We ran DFT-r2SCAN on Cu3AgRu2 (Amm2, #38) and found that its density of states within about 0.2 eV of the Fermi level is 1.066 states/eV per atom.